DFT results

Q: What does optB88-vdW give for gamma-gallium selenide (R3m) (ε_biax = +2% in the (0001) plane)?
A: The E(ε) − E(0) is 6.410 meV per atom and the mean biaxial stress (tension positive) is 1.850 GPa.

Q: What does PBE give for SnSi5C6 (P3m1) (biaxially strained by -4.5% in the (0001) plane, cell otherwise fixed)?
A: The E(ε) − E(0) is 83.04 meV per atom and the mean biaxial stress (tension positive) is -28.41 GPa.